Computed values

Li2HoYTe4 [P-3m1]
functional: r2SCAN+rVV10
elastic shear modulus: 25 GPa
Young's modulus E: 60 GPa

Zr3O [R32]
functional: DFT-r2SCAN
elastic shear modulus: 67 GPa
Young's modulus E: 173 GPa

RuTeS [P213]
functional: r2SCAN+rVV10
elastic shear modulus: 100 GPa
Young's modulus E: 244 GPa

Cd3BeO4 [Pmn21]
functional: DFT-r2SCAN
elastic shear modulus: 31 GPa
Young's modulus E: 86 GPa

LaMn3Ti4O12 [Im-3]
functional: DFT-r2SCAN
elastic shear modulus: 109 GPa
Young's modulus E: 279 GPa

Sr2YS3 [C2/m]
functional: r2SCAN+rVV10
elastic shear modulus: 45 GPa
Young's modulus E: 110 GPa

Ti2V2C3 [C2/m]
functional: DFT-r2SCAN
elastic shear modulus: 157 GPa
Young's modulus E: 378 GPa

LaPd2Pb [Pmma]
functional: DFT-r2SCAN
elastic shear modulus: 19 GPa
Young's modulus E: 54 GPa

AlGeTe [P-3m1]
functional: r2SCAN+D4
elastic shear modulus: 19 GPa
Young's modulus E: 47 GPa

Sc6PtCd [F4132]
functional: DFT-r2SCAN
elastic shear modulus: 19 GPa
Young's modulus E: 54 GPa

RbCd2AlTe4 [I-42m]
functional: r2SCAN+rVV10
elastic shear modulus: 8 GPa
Young's modulus E: 23 GPa

Ti7Pd11In2 [P4/mmm]
functional: DFT-r2SCAN
elastic shear modulus: 39 GPa
Young's modulus E: 107 GPa

Tl5Cu4Sc10Se4S16 [P2/m]
functional: r2SCAN+rVV10
elastic shear modulus: 30 GPa
Young's modulus E: 76 GPa

Na2MgSiSe4 [C2]
functional: DFT-r2SCAN
elastic shear modulus: 11 GPa
Young's modulus E: 29 GPa

Sb2O5 [C2/c]
functional: DFT-r2SCAN
elastic shear modulus: 89 GPa
Young's modulus E: 224 GPa

BaLa2GeSe2 [P-3m1]
functional: r2SCAN+rVV10
elastic shear modulus: 33 GPa
Young's modulus E: 82 GPa

CrRh2Te4 [C2/m]
functional: DFT-r2SCAN
elastic shear modulus: 35 GPa
Young's modulus E: 90 GPa

Ni18ZnGa11Al6 [P-62m]
functional: DFT-r2SCAN
elastic shear modulus: 81 GPa
Young's modulus E: 205 GPa

Ti3Ta2V4C6 [C2/m]
functional: DFT-r2SCAN
elastic shear modulus: 152 GPa
Young's modulus E: 377 GPa

Zr4Al2C5 [P-3m1]
functional: DFT-r2SCAN
elastic shear modulus: 146 GPa
Young's modulus E: 352 GPa

BiSb3O6 [P4332]
functional: r2SCAN+rVV10
elastic shear modulus: 20 GPa
Young's modulus E: 49 GPa

CaSc8SiS10 [P1]
functional: DFT-r2SCAN
elastic shear modulus: 52 GPa
Young's modulus E: 126 GPa

Sr3LaMnCrO8 [Amm2]
functional: r2SCAN+U
elastic shear modulus: 87 GPa
Young's modulus E: 219 GPa

InAl2SbAs2 [Cmc21]
functional: r2SCAN+rVV10
elastic shear modulus: 34 GPa
Young's modulus E: 87 GPa

Zr6Au3C4 [R-3m]
functional: DFT-PBEsol
elastic shear modulus: 95 GPa
Young's modulus E: 241 GPa

ScZrNi6 [P-6m2]
functional: DFT-r2SCAN
elastic shear modulus: 69 GPa
Young's modulus E: 183 GPa

Cs2Ir2PtGe3 [Cmcm]
functional: DFT-PBEsol
elastic shear modulus: 19 GPa
Young's modulus E: 48 GPa

CdZn3Ga4Sb4Te4 [Cm]
functional: r2SCAN+rVV10
elastic shear modulus: 27 GPa
Young's modulus E: 69 GPa

Ag3Sb [P63/mmc]
functional: DFT-r2SCAN
elastic shear modulus: 18 GPa
Young's modulus E: 51 GPa

FeCoSi2 [P21]
functional: DFT-r2SCAN
elastic shear modulus: 144 GPa
Young's modulus E: 357 GPa

Li3Al3Sb4 [P-42m]
functional: r2SCAN+rVV10
elastic shear modulus: 30 GPa
Young's modulus E: 73 GPa

Pt2TiO6 [P42/mnm]
functional: r2SCAN+U
elastic shear modulus: 85 GPa
Young's modulus E: 229 GPa